First-principles data

Compound  Space group  Case  Method  Result
AuZn5  Amm2  -  PET-MAD-S 1.6 (machine-learned potential)  lowest optical phonon at the zone centre (negative if imaginary) 52.05 cm⁻¹
YFe2Al2  I4/mmm  -  DFT-PBEsol  lowest optical phonon at the zone centre (negative if imaginary) 132.3 cm⁻¹
In6GaSb7  R3  -  DFT (r2SCAN)  lowest optical phonon at the zone centre (negative if imaginary) 47.19 cm⁻¹
Pb2ZrSnO6  Pmm2  -  SevenNet-l3i5+D3(BJ) (machine-learned potential)  lowest optical phonon at the zone centre (negative if imaginary) -94.19 cm⁻¹
Ca2PbI6  P-31m  -  PET-OMat-S+D3(BJ) (machine-learned potential)  lowest optical phonon at the zone centre (negative if imaginary) 20.12 cm⁻¹
C2H8N4O3  P2_1/c  at 0.5 GPa  r2SCAN+D3(BJ)  lowest optical phonon at the zone centre (negative if imaginary) 53.83 cm⁻¹
HfZr5Se6  P-62m  -  SevenNet-0 (machine-learned potential)  lowest optical phonon at the zone centre (negative if imaginary) -97.62 cm⁻¹
Lu4InGaN2  P-6m2  -  DFT-PBEsol  lowest optical phonon at the zone centre (negative if imaginary) 42.97 cm⁻¹
C6H11NS5  P1  -  rVV10  lowest optical phonon at the zone centre (negative if imaginary) 38.90 cm⁻¹
NaCdF3  Pm-3m  -  DFT-PBEsol  lowest optical phonon at the zone centre (negative if imaginary) -125.7 cm⁻¹; mean electronic relative permittivity 2.242; onset of strong absorption (10 per μm) 4.688 eV; reflectance at 589 nm 4.083 %; refractive index at 589 nm 1.506; extinction coefficient at 589 nm 0.000
LiNbOsSn  F-43m  -  DFT (r2SCAN)  lowest optical phonon at the zone centre (negative if imaginary) 172.0 cm⁻¹
Hg3ZnS2Se2  Cmm2  -  Stillinger-Weber (force field)  lowest optical phonon at the zone centre (negative if imaginary) 68.60 cm⁻¹
PbCdSe2  P4/mmm  -  DFT-PBEsol  lowest optical phonon at the zone centre (negative if imaginary) 24.55 cm⁻¹
CBrN  P4/nmm  at 1.5 GPa  PET-OMAD-S+D3(BJ) (machine-learned potential)  lowest optical phonon at the zone centre (negative if imaginary) 83.57 cm⁻¹
Sc3Mn2Ag  P4/mmm  -  DFT-PBEsol  lowest optical phonon at the zone centre (negative if imaginary) 86.99 cm⁻¹
IrAg2CuAl4  P3m1  -  PET-OMat-S (machine-learned potential)  lowest optical phonon at the zone centre (negative if imaginary) 34.38 cm⁻¹